Simulation summary

Task: estimate the r2SCAN meta-GGA result for an O atom (bonded to 3 In and 1 Zn; 3.46 Å from the defect) at interstitial H (charge -1; as a hydroxyl; nearest metals Zn at 2.4 Å, Zn at 2.5 Å, In at 2.7 Å, In at 2.9 Å and In at 3.0 Å) in amorphous In-Ga-Zn oxide (In:Ga:Zn = 2:1:2) (remark: such values missed their lab check; a learned potential made the glass; it may ionize in a larger cell; metals trap two of the electrons, and in HSE06 such forms are almost never as stable as charge +1; includes a lasting rearrangement of the glass; the sign means little, as η is near 1).
Answer: quadrupole coupling C_Q of ¹⁷O -2.72 MHz and field-gradient asymmetry η 0.96

Q: What does r2SCAN meta-GGA give for an O atom (bonded to 2 Ga; to 2 In and 1 Ga without the defect; 3.73 Å from the defect) at interstitial H (charge -1; as a hydroxyl; nearest metals Zn at 2.4 Å, Zn at 2.7 Å, In at 2.7 Å, In at 2.9 Å and In at 2.9 Å) in amorphous In-Ga-Zn oxide (In:Ga:Zn = 3:1:1) (remark: such values missed their lab check; a learned potential made the glass; metals trap two of the electrons, and in HSE06 such forms are almost never as stable as charge +1; includes a lasting rearrangement of the glass)?
A: The quadrupole coupling C_Q of ¹⁷O is -4.53 MHz and the field-gradient asymmetry η is 0.82.

Task: estimate the LAK on r²SCAN geometries result for an O atom (bonded to 3 In and 1 Zn at 1.92 to 2.26 Å) in non-crystalline In-Zn oxide of metal composition In:Zn = 2:1 (defect-free, quenched sample 5) (remark: such values missed their lab check; a learned potential made the glass).
Answer: quadrupole coupling C_Q of ¹⁷O -1.69 MHz

Task: estimate the LAK on r²SCAN geometries result for an O atom (bonded to 1 In, 1 Ga and 1 Zn; 2.57 Å from the defect) at an O vacancy holding two H (charge +2; as one H on metal and a hydroxyl; the missing O was bonded to 2 In, 1 Ga and 1 Zn; nearest metals Zn at 1.8 Å, Ga at 1.9 Å, In at 2.8 Å, In at 2.8 Å and In at 3.2 Å) in amorphous In-Ga-Zn oxide (In:Ga:Zn = 3:2:1) (remark: such values missed their lab check; a learned potential made the glass).
Answer: quadrupole coupling C_Q of ¹⁷O 3.02 MHz

Task: estimate the r2SCAN meta-GGA result for an O atom (neighbours Zn at 1.90 Å (which has 4 O), Zn at 1.92 Å (5 O), Zn at 1.96 Å (4 O); 2.74 Å from the defect) at an O vacancy holding two H (charge 0; as two H on metals; the missing O was bonded to 1 Ga and 3 Zn; nearest metals Ga at 1.6 Å, Zn at 2.1 Å, Zn at 2.2 Å, Zn at 3.0 Å and Zn at 3.5 Å) in non-crystalline Ga-Zn oxide of metal composition Ga:Zn = 1:5 (remark: such values missed their lab check; a learned potential made the glass; includes a lasting rearrangement of the glass).
Answer: quadrupole coupling C_Q of ¹⁷O -4.08 MHz and field-gradient asymmetry η 0.62

Q: What does LAK on r²SCAN geometries give for an O atom (bonded to 3 Ga; 2.82 Å from the defect) at an O vacancy holding one H (charge -1; as H on metal; the missing O was bonded to 3 Ga; nearest metals Ga at 1.8 Å, Ga at 1.8 Å, Ga at 2.6 Å, Ga at 3.4 Å and Ga at 3.5 Å) in amorphous In-Ga oxide (In:Ga = 1:5) (remark: such values missed their lab check; a learned potential made the glass; metals trap two of the electrons, and in HSE06 such forms are almost never as stable as charge +1; includes a lasting rearrangement of the glass)?
A: The quadrupole coupling C_Q of ¹⁷O is 5.24 MHz.

Task: estimate the r2SCAN meta-GGA result for an O atom (bonded to 2 In and 1 Ga; 1.74 Å from the defect) at interstitial H (charge -1; as a hydroxyl; nearest metals In at 2.6 Å, Ga at 2.6 Å, In at 2.7 Å, Ga at 2.8 Å and In at 2.8 Å) in amorphous mixed oxide of indium, gallium and zinc in the atomic proportions 2:3:1 (remark: such values missed their lab check; a learned potential made the glass; metals trap two of the electrons, and in HSE06 such forms are almost never as stable as charge +1; includes a lasting rearrangement of the glass).
Answer: quadrupole coupling C_Q of ¹⁷O 3.65 MHz and field-gradient asymmetry η 0.68

Q: What does HSE06 on r²SCAN geometries give for an O atom (bonded to 1 Ga and 3 Zn; 3.49 Å from the defect) at interstitial H (charge -1; as a hydroxyl; nearest metals Ga at 2.3 Å, Zn at 2.5 Å, In at 2.6 Å, In at 2.8 Å and Zn at 2.8 Å) in amorphous mixed oxide of indium, gallium and zinc in the atomic proportions 3:1:2 (remark: such values missed their lab check; a learned potential made the glass; it may ionize in a larger cell; metals trap two of the electrons, and in HSE06 such forms are almost never as stable as charge +1)?
A: The quadrupole coupling C_Q of ¹⁷O is -3.19 MHz.

Q: What does HSE06 on r²SCAN geometries give for an O atom (neighbours Ga at 1.85 Å (which has 4 O), Zn at 1.94 Å (4 O), Zn at 1.94 Å (4 O), Zn at 2.32 Å (3 O); 2.58 Å from the defect) at an O vacancy holding one H (charge -1; as H on metal; the missing O was bonded to 1 Ga and 2 Zn; nearest metals Zn at 1.5 Å, Ga at 1.6 Å, Zn at 1.9 Å, Ga at 3.2 Å and Zn at 3.2 Å) in amorphous Ga-Zn oxide (Ga:Zn = 1:2) (remark: such values missed their lab check; a learned potential made the glass; metals trap two of the electrons, and in HSE06 such forms are almost never as stable as charge +1)?
A: The quadrupole coupling C_Q of ¹⁷O is 3.84 MHz and the field-gradient asymmetry η is 0.58.

Q: What does r2SCAN meta-GGA give for an O atom (bonded to 3 Ga; to 2 Ga and 1 Zn without the defect; 2.29 Å from the defect) at an O vacancy holding two H (charge +2; as one H on metal and a hydroxyl; the missing O was bonded to 3 Ga; nearest metals Ga at 1.9 Å, Ga at 2.0 Å, Ga at 2.1 Å, Zn at 3.0 Å and Ga at 3.1 Å) in non-crystalline Ga-Zn oxide of metal composition Ga:Zn = 5:1 (remark: such values missed their lab check; a learned potential made the glass)?
A: The quadrupole coupling C_Q of ¹⁷O is 7.24 MHz and the field-gradient asymmetry η is 0.16.

Task: estimate the LAK on r²SCAN geometries result for an O atom (bonded to 3 In and 1 Zn; 2.99 Å from the defect) at an O vacancy (charge +2; the missing O was bonded to 3 In; nearest metals In at 2.3 Å, In at 2.5 Å, In at 3.0 Å, In at 3.6 Å and In at 3.7 Å) in amorphous In-Zn oxide (In:Zn = 5:1) (remark: such values missed their lab check; a learned potential made the glass; includes a lasting rearrangement of the glass; the sign means little, as η is near 1).
Answer: quadrupole coupling C_Q of ¹⁷O 2.60 MHz

Q: What does LAK on r²SCAN geometries give for an O atom (bonded to 4 Zn; 3.05 Å from the defect) at interstitial H (charge -1; as a hydroxyl; nearest metals Zn at 2.2 Å, Zn at 2.4 Å, Zn at 2.5 Å, Zn at 2.5 Å and Zn at 2.6 Å) in non-crystalline In-Zn oxide of metal composition In:Zn = 1:2 (remark: such values missed their lab check; a learned potential made the glass; it may ionize in a larger cell; metals trap two of the electrons, and in HSE06 such forms are almost never as stable as charge +1; includes a lasting rearrangement of the glass)?
A: The quadrupole coupling C_Q of ¹⁷O is 1.90 MHz.

Q: What does r2SCAN meta-GGA give for an O atom (bonded to 2 In, 1 Ga and 1 Zn; 3.33 Å from the defect) at an O vacancy (charge 0; the missing O was bonded to 2 Ga and 1 Zn; nearest metals Ga at 1.5 Å, Ga at 1.7 Å, Zn at 2.1 Å, Ga at 3.2 Å and In at 3.5 Å) in amorphous mixed oxide of indium, gallium and zinc in the atomic proportions 10:1:1 (remark: such values missed their lab check; a learned potential made the glass; it may ionize in a larger cell)?
A: The quadrupole coupling C_Q of ¹⁷O is 3.98 MHz and the field-gradient asymmetry η is 0.75.

Task: estimate the r2SCAN meta-GGA result for an O atom (bonded to 1 In, 1 Ga and 1 Zn; 3.12 Å from the defect) at an O vacancy with one H 3.7 Å away (charge -1; as H on metal; the missing O was bonded to 1 In and 2 Zn; the metals nearest to the vacant site are In at 1.7 Å, Zn at 1.8 Å, Zn at 1.9 Å, Zn at 2.5 Å and Zn at 3.2 Å) in amorphous InGaZnO4 of low density (5.24 g/cm³) (remark: such values missed their lab check; a learned potential made the glass; metals trap two of the electrons, and in HSE06 such forms are almost never as stable as charge +1).
Answer: quadrupole coupling C_Q of ¹⁷O 4.70 MHz and field-gradient asymmetry η 0.20

Task: estimate the LAK on r²SCAN geometries result for an O atom (bonded to 3 In and 1 Ga at 2.06 to 2.26 Å) in non-crystalline In-Ga oxide of metal composition In:Ga = 2:1 (defect-free, quenched sample 5) (remark: such values missed their lab check; a learned potential made the glass).
Answer: quadrupole coupling C_Q of ¹⁷O -1.55 MHz

Q: What does LAK on r²SCAN geometries give for an O atom (bonded to 2 In and 2 Ga; to 1 In and 2 Ga without the defect; 3.38 Å from the defect) at an O vacancy (charge +2; the missing O was bonded to 1 In, 1 Ga and 1 Zn; nearest metals Ga at 1.9 Å, Zn at 2.1 Å, In at 3.0 Å, In at 3.1 Å and In at 3.4 Å) in amorphous mixed oxide of indium, gallium and zinc in the atomic proportions 1:2:1 (remark: such values missed their lab check; a learned potential made the glass; the structure isn't a minimum in HSE06; includes a lasting rearrangement of the glass)?
A: The quadrupole coupling C_Q of ¹⁷O is 2.97 MHz.